{"formula": "Ru(CH2CHCHCH2)(CO)3/N2O thermal ALD process for Ru on Ru(0001)", "case": "doses: 10 Pa for 2 s then 100 Pa for 10 s, with 5 s purges", "xc": "a mean-field microkinetic model on RPBE//rev-vdW-DF2 (worse than guessing on published processes)", "remark": "this model missed its lab check; the precursor already loosens a ligand as it lands; the model has no sink for the precursor's carbon, so any that stays limits growth; no growth of Ru, with solid C favoured; that may be false, as this functional puts deposition too far uphill", "net growth per cycle of ruthenium at a deposition temperature of 100 °C [atoms/nm²]": 0.00, "net growth per cycle of ruthenium at a deposition temperature of 200 °C [atoms/nm²]": 0.00}